First-principles data

Mo₃Al (#223), Re_Mo by PBEsol on r2SCAN geometries (remark: not checked against measurements) => Re impurity formation energy, referenced to bulk Re and bulk Mo 0.10 eV
gas-phase oxidative addition Rh(C2H4)Cp + HF → RhH(C2H4)CpF by ωB97X-D3(BJ) => separation in the product of the fluorine and hydrogen atoms whose bond was cleaved 2.34 Å, residual F···H Mayer bond order in the product after cleavage of that bond 0.00, length of the newly formed Rh–F bond in the product 1.97 Å, Mayer bond order between the newly bonded Rh and F atoms in the product 0.62, length of the newly formed Rh–H bond in the product 1.53 Å, Mayer bond order between the newly bonded Rh and H atoms in the product 0.82
perovskite cell of 8 BaTiO₃ units with co-substitution of 1 Ba by Ca and 1 Ti by Zr, constant-strain, single-domain values at 0 K for one stress-free quasirandom R3m structure, pseudocubic axes ordered a ≤ b ≤ c by PBEsol (remark: the same calculation in r2SCAN+rVV10 missed its lab check; the cell is polar, so this may be a frozen ferroelectric's response) => minimum principal static relative permittivity 32.2, second-largest eigenvalue of the total (electronic + ionic) dielectric tensor 71.5, static relative permittivity εr (maximum principal value) 71.5
rutile GeO₂, Ga_Ge–V_O pair, charge -1, atom: O with 2 Ge at 1.86 to 1.87 Å and 1 Ga at 1.91 Å, 1.9 Å from the defect by r2SCAN (remark: the vacancy's electrons may be shared out unevenly) => ground-state q_Bader(O) -1.30 e, Δq_Bader(O) relative to the pristine bulk -0.01 e
gaseous Al(vinyl)3, name: trivinylaluminium by G0W0@ωB97X-D3(BJ)//ωB97X-D3(BJ) (remark: not checked against measurements) => ionisation energy of occupied level 8, counted from the highest, degenerate levels grouped 15.8 eV, ionisation energy of occupied level 9, counted from the highest, degenerate levels grouped 18.7 eV, ionisation energy of occupied level 10, counted from the highest, degenerate levels grouped 23.9 eV
molybdenum (110) with 0.5 monolayer of adsorbed oxygen in threefold hollow sites, forming a (2×1) superstructure, one impact of a neutral 50 eV Ar atom, incident at 55° from the normal, on a line that passes 1.28 Å from O 1.1 Å above the top and 1.56 Å from Mo at the top, slab at 0 K, depths below the host's highest atom, negative above it by r2SCAN molecular dynamics (remark: one trajectory, not a mean) => total kinetic energy of the slab atoms after 145.4 fs 9.58 eV, total kinetic energy of the slab atoms after 350.6 fs 6.76 eV
aqueous oxidation of the Si-Si bond of SiH₂(OH)-SiH₃ (a silicon cluster model) by peracetic acid with HF, 3 additional explicit water molecules, 1 M preassociated etchant, stepwise oxidation by ωB97M-V/C-PCM//B3LYP-D4 (remark: this method missed its lab check) => ΔG‡ at 25 °C (maximum rise in G from the reactants or any prior minimum) 90.3 kJ mol⁻¹, log10 of the Eyring rate constant per bond (s⁻¹) at 25 °C and 1 M preassociated etchant -3.0
ordered GeSe₀.₇₅S₀.₂₅ (#2), Siᵢ, ordered alloy, chemical potentials referenced to the elemental phases by rev-vdW-DF2 with HSE06 band edges (remark: a lower state may be missing; not checked against measurements) => E_form (EF at midgap) 1.76 eV, most stable charge state with the Fermi level at midgap -2 e
Ni₂Si (#62), freestanding 0.92-nm-thick (010)-oriented thin film, at 300 K, for charge transport in the [001] direction in a slab of 5 atomic planes by RPBE on rescaled r2SCAN geometries (remark: not checked against measurements) => ballistic conductance per unit width for a Fermi level shift of -0.2 eV 5.00 G₀/nm, ballistic conductance per unit width for a Fermi level shift of -0.1 eV 4.98 G₀/nm, ballistic conductance per unit width for a Fermi level shift of +0.1 eV 9.45 G₀/nm, ballistic conductance per unit width for a Fermi level shift of +0.2 eV 9.40 G₀/nm
bilayer of ZrSSe (S-Zr-Se from the bottom) on ZrSSe (Se-Zr-S from the bottom) in AcB AcB stacking, site letters run upward through the stack, cations lowercase and anions uppercase by optB86b-vdW (remark: not checked against measurements) => VBM energy with the top-side vacuum level set to zero -5.946 eV, energy of the conduction band bottom with the top-side vacuum level set to zero -5.395 eV
F-covered amorphous SiO₂ (4.1 F atoms/nm²), etch step (*O)SiF3 + Cl2(g) → *OCl + SiClF3(g) (Cl2 breaking the last Si-O back bond; once the site has reacted with 2 HF), 1.45 nm² cell, Si site starting with 1.56, 1.57 and 1.57 Å bonds to F and one 1.60 Å bond to O by HSE06-D3(BJ)//r2SCAN+rVV10 (remark: r2SCAN+rVV10 missed its lab check on barriers; a lower path may exist; one patch of a glass that a learned potential made; one site of one small amorphous model; the surface is metastable, as it has a lower form) => Ea from the adsorbed state 3.30 eV, transition state energy with respect to the separated reactants 3.08 eV, reverse activation energy from the adsorbed products 1.57 eV, overall activation energy with desorption included, taken as the largest climb from any state to a later one 3.30 eV
hydroxyl-terminated α-Al₂O₃(0001) (15.3 μ-OH/nm²), band of the O-H stretch of OH bonded to Hf (3 modes per cell) at the reacting site before the step O-H* + O-Hf(OH)3* → (O)2Hf(OH)2* + H2O (earlier: HfCl4 binds at O-H and loses Cl as HCl, then H2O replaces the grafted group's Cl with OH, releasing HCl (three times)), 1.4 nm² surface cell by PBEsol (remark: not checked against measurements; rough, from few k-points) => absolute IR intensity A per cell (E ∥ surface, both directions summed) 140 km/mol